{"formula": "Mo", "sg": "Im-3m", "case": "ordered alloy with W on 1 of 16 Mo sites, neutral Mo15W cell of symmetry Pm-3m, in tension along [100], other stresses relaxed", "xc": "r2SCAN meta-GGA", "smallest molybdenum–molybdenum separation at maximum stress between atoms that were neighbours at zero strain [Å]": 2.78, "d_max(Mo–Mo) at peak stress over the neighbour pairs of the undeformed lattice [Å]": 3.57, "minimum Mo–W distance at maximum stress among atoms that are neighbors in the unstrained crystal [Å]": 2.78, "longest Mo-W distance at maximum stress among pairs that are neighbours in the undeformed lattice [Å]": 3.55}